hydroxylated monoclinic HfO2(-111) surface bearing 2.3 terminal OH and 2.3 bridging OH per nm², reaction O-H* + SnCl4 → O-SnCl3* + HCl (first ligand exchange), simulation cell of area 1.31 nm²
functional: r2SCAN+rVV10
equilibrium length of the product's newly created Sn-O bond: 2.08 Å

hydroxylated rutile SnO2(110) with 4.7 on-top OH and 4.7 bridging OH per square nanometre, reaction OH* + MeOH → OMe* + H2O (surface group's replacement), surface supercell of 1.29 nm²
functional: r2SCAN+rVV10
remark: sensitive to the slab's thickness
formed Sn-O bond length in the final state (FS): 2.03 Å